DFT results

With transition-state theory on HSE06-D3(BJ)//r2SCAN+rVV10, we obtain for the reaction O-[C2H5]* + MoCl5 → O-MoCl4* + [C2H5]Cl at a full inhibitor layer of iodoethane (bound by EtI + H* → C2H5* + HI; 4.5 per nm²), less one molecule per cell, on amorphous Al2O3 with 7.2 OH per nm² (1.11 nm² cell, gas at 10 Pa) (remark: not checked against measurements; one patch of a glass that a learned potential made; the slab has a lower form; with estimated vibrations) a log10(k/s⁻¹) from the adsorbed state at 400 °C of 3.3. With transition-state theory on optB88-vdW//r2SCAN+rVV10, we obtain for the reaction Mo(cht)(CO)3 → Mo(cht)(CO)2* + CO (Mo(cht)(CO)3 = tricarbonyl(cycloheptatriene)molybdenum) at a full inhibitor layer of trimethoxy(propyl)silane (bound by Si(nPr)(OMe)3 + H* → SiC5H13O2* + CH4O; 2.8 per nm²) on a-SiO2 with a surface OH coverage of 4.1 per nm² (1.45 nm² supercell, gas pressure 10 Pa) (remark: not checked against measurements; a structure isn't fully relaxed; from a constrained structure, not a true saddle; one patch of a glass that a learned potential made; the slab has a lower form; with estimated vibrations) a log10(k/s⁻¹) from the adsorbed state at 250 °C of -33.9. Calculations on the reaction O-H* + HfCp(OMe)3 → O-Hf(OMe)3* + CpH (HfCp(OMe)3 = (cyclopentadienyl)trimethoxohafnium) on beta-Si3N4 (0001) with 6.0 OH and 6.0 NH groups per nm² (1.50 nm² supercell, gas pressure 10 Pa) with transition-state theory on ωB97M-V//r2SCAN+rVV10 (remark: r2SCAN+rVV10 missed its lab check on sticking probabilities; a higher saddle may lie on the way; the slab has a lower form; with estimated vibrations) yield a log10(k/s⁻¹) from the adsorbed state at 250 °C of 1.8. With transition-state theory on HSE06-D3(BJ)//r2SCAN+rVV10, we obtain for the reaction O-[C3H9Si]* + HfCp2Me2 → O-Hf(C5H5)2Me* + [C3H9Si]Me (HfCp2Me2 = bis(cyclopentadienyl)dimethylhafnium) at a full inhibitor layer of (dimethylamino)trimethylsilane (bound by SiMe3(NMe2) + H* → SiC3H9* + C2H7N; 2.5 per nm²), less one molecule per cell, on a-HfO2 with a surface OH coverage of 6.7 per nm² (1.19 nm² supercell, gas pressure 10 Pa) (remark: not checked against measurements; a higher saddle may lie on the way; an unconfirmed saddle; one patch of a glass that a learned potential made; with estimated vibrations) a log10(k/s⁻¹) from the adsorbed state at 250 °C of -21.9. With transition-state theory on optB88-vdW//r2SCAN+rVV10, we obtain for the reaction O-H* + Ru(chd)(CO)3 → O-Ru(CO)3(chd·H)* (Ru(chd)(CO)3 = tricarbonyl(1,3-cyclohexadiene)ruthenium) on TiN(111) capped by 1 ML O in the next-layer N positions, with one in three O bearing H (0.93 nm² supercell, gas pressure 10 Pa) (remark: r2SCAN+rVV10 missed its lab check on sticking probabilities; with estimated vibrations) a log10(k/s⁻¹) from the adsorbed state at 250 °C of -5.2. Calculations on the reaction HfCp(NMe2)3 → Hf(C5H5)(NMe2)2* + NMe2* (HfCp(NMe2)3 = (cyclopentadienyl)tris(dimethylamido)hafnium) at a full inhibitor layer of butylphosphonic acid (bound by BuPO3H2 → PC4H10O3* + ½ H2; 5.7 per nm²) on clean ruthenium (0001) surface (1.57 nm² supercell, gas pressure 10 Pa) with transition-state theory on optB88-vdW//r2SCAN+rVV10 (remark: not checked against measurements; a surface atom is drawn up, over an unknown barrier; from a constrained structure, not a true saddle; the reference layer relaxed to a lower form; the top may be a constrained point on the way into the layer; with estimated vibrations) yield a log10(k/s⁻¹) from the adsorbed state at 250 °C of -52.5. With transition-state theory on rev-vdW-DF2//r2SCAN+rVV10, we obtain for the reaction [C5H14NSi]* + Si2Cl6 → Cl* + [C5H14NSi]Si(SiCl3)Cl2* at a full inhibitor layer of (dimethylamino)trimethylsilane (bound by SiMe3(NMe2) → SiC5H14N* + ½ H2; 2.0 per nm²) on clean tungsten (110) surface (1.48 nm² supercell, gas pressure 10 Pa) (remark: not checked against measurements; an unconfirmed saddle; with estimated vibrations) a log10(k/s⁻¹) from the adsorbed state at 400 °C of 4.1. Calculations on the reaction MoF6 → MoF5* + F* on OH-terminated a-WO3 (4.1 OH/nm²) as a model for tungsten native oxide (1.46 nm² supercell, gas pressure 10 Pa) with transition-state theory on rev-vdW-DF2//r2SCAN+rVV10 (remark: this method missed its lab check on sticking probabilities; from a constrained structure, not a true saddle; one patch of a glass that a learned potential made; with estimated vibrations) yield a log10(k/s⁻¹) from the adsorbed state at 250 °C of 12.8, a log10(k_−1/s⁻¹) for the reverse step at 250 °C of 10.4 and a base-10 logarithm of the per-site forward rate in s⁻¹ at 250 °C, assuming no reverse reaction of 4.0. With transition-state theory on optB88-vdW//r2SCAN+rVV10, we obtain for the reaction [C5H14NSi]* + HfCl4 → Cl* + [C5H14NSi]HfCl3* at a full inhibitor layer of (dimethylamino)trimethylsilane (bound by SiMe3(NMe2) → SiC5H14N* + ½ H2; 2.0 per nm²) on clean molybdenum (110) surface (1.54 nm² supercell, gas pressure 10 Pa) (remark: not checked against measurements; with estimated vibrations) a log10(k/s⁻¹) from the adsorbed state at 250 °C of 2.6.